According to PBEsol, MgAs<sub>2</sub>O<sub>6</sub> (P4<sub>2</sub>/mnm) has a formation energy of -1.63 eV/atom.
At the BLYP level, IrAu intermetallic (Pm-3m) (remark: doubtful: it includes the strain energy of another functional's geometry) shows a formation energy of 0.70 eV/atom.
According to PBE, Ba3Zr2Te7 (I4/mmm) has a formation energy of -1.24 eV/atom.
According to PET-OMat-S (machine-learned potential), Al<sub>4</sub>PAsSb<sub>2</sub> (P1) has a formation energy of -0.31 eV/atom.
According to PBE, wurtzite gallium monophosphide has a formation energy of -0.44 eV/atom. When GaP (F-43m) is measured, the formation enthalpy is -24 kcal/mol (298 K).
According to MACE-MPA-0 (machine-learned potential), PbBeS2 (R-3m) has a formation energy of -0.35 eV/atom.
According to rSCAN, AuGaNBr (R3m) (remark: doubtful: it includes the strain energy of another functional's geometry) has a formation energy of 0.13 eV/atom.
According to AM05, L12 MgAg<sub>3</sub> (Pm-3m) has a formation energy of -0.16 eV/atom.
At the optB88-vdW level, Ni3Ag3Sn2 (Pmm2) shows a formation energy of 0.14 eV/atom.
At the RPBE level, Cr<sub>3</sub>Co<sub>3</sub>Ir<sub>2</sub> intermetallic (P-6m2) (remark: doubtful: it includes the strain energy of another functional's geometry) shows a formation energy of 0.04 eV/atom.
At the PBE level, lanthanum gallium indium oxide (LaGaIn<sub>2</sub>O<sub>6</sub>) (R3) shows a formation energy of -2.03 eV/atom.
At the PET-MAD-S 1.6 (machine-learned potential) level, MoN (I4/mmm) (remark: doubtful: it includes the strain energy of another functional's geometry) shows a formation energy of -0.25 eV/atom. Experiment gives MoN (phase not stated) a formation enthalpy of -0.369 eV/atom.
According to PBEsol, zirconium molybdenum nitride (ZrMo<sub>5</sub>N<sub>6</sub>) (C2/m) has a formation energy of -0.79 eV/atom.
According to PBE, hafnium zirconium oxide (Hf<sub>2</sub>ZrO<sub>6</sub>) (P-3m1) (remark: doubtful: it includes the strain energy of another functional's geometry) has a formation energy of -3.48 eV/atom.
At the PET-OMat-S (machine-learned potential) level, Fe5Ni (Cmmm) shows a formation energy of 0.02 eV/atom.
At the PBEsol level, lutetium bismuth aluminum oxide (LuBiAl<sub>2</sub>O<sub>6</sub>) (Fm-3m) shows a formation energy of -2.70 eV/atom.
According to PET-OMAD-S (machine-learned potential), zinc mercury selenide (Zn<sub>3</sub>HgSe<sub>4</sub>) (R3m) has a formation energy of -0.53 eV/atom.
According to PBEsol, PbHgSSe (P4/mmm) has a formation energy of -0.32 eV/atom.
At the MACE-MPA-0 (machine-learned potential) level, indium aluminum oxide (InAlO<sub>3</sub>) (Pm-3m) shows a formation energy of -2.02 eV/atom.
At the PBEsol level, BaSrZr2O6 (P4/mmm) shows a formation energy of -3.35 eV/atom.
At the PET-OMAD-S (machine-learned potential) level, WMoRu6 (P-6m2) shows a formation energy of -0.08 eV/atom.
At the PBEsol level, Mg<sub>6</sub>SeTe<sub>5</sub> (Cmmm) shows a formation energy of -0.88 eV/atom.
At the MACE-MPA-0 (machine-learned potential) level, NaScSn2O6 (C2/m) shows a formation energy of -2.15 eV/atom.
At the LDA+SOC level, WSTe (R3m) (remark: doubtful: it includes the strain energy of another functional's geometry) shows a formation energy of -0.47 eV/atom.